1. rock salt Al0.75Sc0.25N with Hf on 18.8% of the cation sites and compensating vacancies on 6.25% of the cation sites, stress-free, one quasi-random Al24Sc12Hf9N48 cell: GGA-PBEsol (remark: not checked against measurements) a 4.288 Å
2. one Rh atom on suspended single-layer 1H-MoS2 with a pair of neighbouring V_S in the upper face: RPBE on r2SCAN+rVV10 geometries (remark: not checked against measurements) activation energy for passing through the sheet from above, starting from the landing site 3.19 eV, out-of-plane diffusion barrier across the sheet from the bottom side, from the landing site 1.70 eV
3. 1,3-dimethylimidazol-2-ylidene adsorbed on TiN(111), with a full layer of O in the places of the next N, coverage 1.08 per nm², intact: r2SCAN+rVV10 (remark: an idealized termination; a bond of the surface opens) substrate deformation energy E_def,sub 1.42 eV, adsorbate deformation energy 0.14 eV, adsorbate-surface interaction energy relative to the deformed fragments -3.39 eV, change in nonlocal dispersion energy on adsorption -0.31 eV
4. AlMe3 adsorbed on α-cristobalite SiO2(101) with 4.9 F per nm², coverage 0.61 per nm², intact: ωB97M-V//r2SCAN+rVV10 (remark: not checked against measurements; counts from the monomer, though the vapour can be largely dimers) ΔE_ads (negative means binding) -0.53 eV
5. amorphous InGaZnO4 of low density (4.75 g/cm³), Zn atom (bonded to 4 O; 3.48 Å from the defect) at an O vacancy (charge 0; the missing O was bonded to 3 In and 1 Ga; nearest metals In at 2.0 Å, Ga at 2.0 Å, In at 2.2 Å, In at 2.5 Å and Zn at 3.5 Å): r²SCAN (remark: such values missed their lab check; a learned potential made the glass) ⁶⁷Zn quadrupolar coupling constant C_Q -16.3 MHz, η (EFG) 0.77
6. EI fragmentation Al(OH)3 + e⁻ → [OH]⁺ + Al(OH)2 + 2e⁻ (gas phase): ωB97M-V//ωB97X-D3(BJ) (remark: not checked against measurements) minimum energy thermochemically required for the reaction at 0 K 18.54 eV
7. bare W(110), reaction HfCl4 → HfCl3* + Cl* at a full inhibitor layer of butyltrihydroxysilane (bound by Si(nBu)(OH)3 → SiC4H11O3* + ½ H2; 5.4 per nm²), 1.48 nm² cell, gas at 10 Pa: transition-state theory on rev-vdW-DF2//r2SCAN+rVV10 (remark: not checked against measurements; from a constrained structure, not a true saddle; the final products' energy is unknown; the inhibitors move aside, over an unknown barrier; the top may be a constrained point on the way into the layer; with estimated vibrations) log10 of the net turnover frequency in s⁻¹ at 150 °C, neglecting competing reactions -40.4, log10 of the net turnover frequency in s⁻¹ at 250 °C, neglecting competing reactions -32.9, log10 of the net turnover frequency in s⁻¹ at 350 °C, neglecting competing reactions -27.8
8. gallium mononitride, gallium-site zinc, with the pure elements as reservoirs: HSE06 (remark: not checked against measurements) formation energy ΔEf with the Fermi level at the center of the bandgap 1.84 eV, most stable charge state with the Fermi level at midgap -1 e, formation energy (charge 0, Fermi level at VBM) 3.15 eV, formation energy (charge -1, Fermi level at VBM) 3.45 eV